DFT (r2SCAN) predicts that a neutral Bi-on-Mg antisite in Mg4Bi3 [I-43d] (28-atom cell, Bi-rich) has a formation energy of 0.48 eV.
DFT (r2SCAN) gives the neutral point defect V_Ge (next to 2 Ge and 2 Si) in SiGe [No. 146] (32-atom cell, Ge-rich) a formation energy of 1.85 eV.
DFT (PBEsol) predicts that the neutral point defect V_Ag (next to 2 Ag, 6 In and 2 Sn) in SnIn5Ag3 [No. 8] (27-atom cell, from the pure elements) has a formation energy of 0.12 eV.
rVV10 gives the neutral point defect Al_Pt (5-fold site) in AlPt2LaSi [No. 129] (40-atom cell, from the pure elements) (remark: doubtful: it includes the strain energy of another functional's geometry) a formation energy of 1.82 eV.
DFT (PBEsol) predicts that the neutral point defect V_Al (site 3 of 3) in Al5GaNi6 [No. 65] (36-atom cell, from the pure elements) has a formation energy of 2.79 eV.
DFT (PBEsol) gives the neutral point defect V_Zr (site 2 of 2) in Zr4HfC5 [No. 12] (30-atom cell, from the pure elements) a formation energy of 9.77 eV.
PET-OMAD-S (machine-learned potential) predicts that the neutral point defect In_Zn in InZnCa [No. 157] (27-atom cell, from the pure elements) has a formation energy of -0.41 eV.
DFT (r2SCAN) gives the neutral point defect V_Ge in Cu2GeSTe2 [No. 8] (30-atom cell, from the pure elements) a formation energy of 0.89 eV.
DFT (r2SCAN) predicts that the neutral point defect V_Sc (6-fold site) in ZrSc8N6 [No. 148] (30-atom cell, from the pure elements) has a formation energy of 4.14 eV.
DFT (r2SCAN) predicts that the neutral point defect V_I (2-fold site) in Zr6CI12 [No. 148] (38-atom cell, from the pure elements) has a formation energy of 2.99 eV.
DFT (LDA) predicts that a neutral O vacancy in RbGeO6I [P312] (27-atom cell, from the pure elements) (remark: doubtful: it includes the strain energy of another functional's geometry) has a formation energy of 0.83 eV.
SCAN gives the neutral point defect Te_Se in ZnCd2SeTe2 [No. 119] (30-atom cell, from the pure elements) (remark: doubtful: it includes the strain energy of another functional's geometry) a formation energy of 0.41 eV.
DFT (PBEsol) predicts that a neutral Pt vacancy (site 3 of 4) in Ti4Pt4Ge3Si [R3m] (36-atom cell, from the pure elements) has a formation energy of 3.48 eV.
r²SCAN+SOC gives the neutral point defect V_Sn (site 5 of 5) in Sn5Ge2Si9 [No. 1] (32-atom cell, from the pure elements) (remark: doubtful: it includes the strain energy of another functional's geometry) a formation energy of 1.15 eV.
DFT (r2SCAN) gives the neutral point defect W_Nb in W5NbTa2 [No. 25] (32-atom cell, from the pure elements) a formation energy of 0.06 eV.
hybrid DFT (HSE06) predicts that the neutral point defect V_Mo in ZnMo3 [No. 223] (32-atom cell, Mo-rich) (remark: doubtful: it includes the strain energy of another functional's geometry) has a formation energy of 3.38 eV.
DFT (PBEsol) predicts that a neutral Si-on-Ge antisite (site 2 of 8) in SnGe4Si [Pm] (24-atom cell, from the pure elements) has a formation energy of 0.04 eV.
r²SCAN+SOC predicts that the neutral point defect La_Ag in ZnAg2La5 [No. 140] (32-atom cell, from the pure elements) has a formation energy of 0.71 eV.
r²SCAN+SOC gives the neutral point defect He_i in Ir8YSr3 [No. 8] (36-atom cell, from the pure elements) (remark: doubtful: it includes the strain energy of another functional's geometry) a formation energy of 2.69 eV.
DFT (PBEsol) gives the neutral point defect V_Te (3-fold site) in Hf3PTe3 [No. 11] (28-atom cell, from the pure elements) a formation energy of 2.88 eV.
DFT (PBEsol) predicts that the neutral point defect V_F (1-fold site) in Tl2ThF6 [No. 189] (27-atom cell, from the pure elements) has a formation energy of 5.15 eV.
DFT (PBEsol) predicts that a neutral Sn interstitial in ZrSn2O6 [P-31m] (27-atom cell, from the pure elements) has a formation energy of 4.96 eV.
PET-OMat-S (machine-learned potential) gives the neutral point defect Ir_W in PdIr9W2 [No. 123] (48-atom cell, from the pure elements) a formation energy of 1.72 eV.
DFT (PBEsol) gives the neutral point defect Ti_La in FeTi2LaO6 [No. 146] (40-atom cell, from the pure elements) a formation energy of 1.93 eV.
DFT (r2SCAN) predicts that a neutral Mo vacancy (site 1 of 7) in Ti3Mo13 [Amm2] (32-atom cell, Ti-rich) has a formation energy of 3.41 eV.
DFT (PBEsol) gives the neutral point defect V_Pb (site 3 of 7) in Pb7SSe4Te2 [No. 107] (28-atom cell, from the pure elements) a formation energy of 1.60 eV.
MACE-MPA-0 (machine-learned potential) predicts that the neutral point defect V_Cl in Rb2GeCl4Br2 [No. 139] (36-atom cell, from the pure elements) has a formation energy of 1.28 eV.
hybrid DFT (HSE06) predicts that the neutral point defect Li_i in Pm2O3 [No. 164] (30-atom cell, Pm-rich) (remark: doubtful: it includes the strain energy of another functional's geometry) has a formation energy of 2.16 eV.
SCAN+rVV10 predicts that the neutral point defect V_O in AlTi2O [No. 194] (32-atom cell, from the pure elements) (remark: doubtful: it includes the strain energy of another functional's geometry) has a formation energy of 5.75 eV.
DFT (LDA) predicts that the neutral point defect V_Ga (site 3 of 6) in AlGa6N7 [No. 8] (28-atom cell, from the pure elements) (remark: doubtful: it includes the strain energy of another functional's geometry) has a formation energy of 7.74 eV.
r²SCAN+D4 gives the neutral point defect V_Zn (site 2 of 2) in Zn4CdMgO6 [No. 143] (36-atom cell, from the pure elements) a formation energy of 6.77 eV.
DFT (r2SCAN) gives the neutral point defect V_W (site 3 of 3) in Mo2W3NbC3 [No. 156] (36-atom cell, from the pure elements) a formation energy of 2.22 eV.